Computed values

Crystal; Case; Functional; Remark; Result
indium gallium zinc oxide (InGaZnO₄); oxygen recoil atom, layered, Ga/Zn-ordered structure, axes b < a < c, bonded to 3 In and 1 Zn, 182-atom cell at 0 K, kicked along [0.04 1 0.49], 31° from pointing at a bonded neighbour, on a line that passes 1.1 Å from the O atom 2.6 Å ahead, one trajectory after a recoil of 20.6 eV; HSE06 on r2SCAN geometries; not checked against measurements; stored energy of the relaxed damage 6.00 eV
diantimony tritelluride (Sb₂Te₃); antimony recoil atom, tetradymite, 140-atom cell, T = 0 K, lattice relaxed with r2SCAN+rVV10, knock-on atom with 6 Te neighbours, launched along [-1 0.13 0.87 0.07], 18° from pointing straight at a bonded neighbour, 0.9 Å miss distance from the Te atom 2.8 Å ahead; r2SCAN molecular dynamics; not checked against measurements; "E_stored (relaxed defects, E_PKA = 32.6 eV) 3.13 eV; E_stored (relaxed defects, E_PKA = 35.7 eV) 3.89 eV"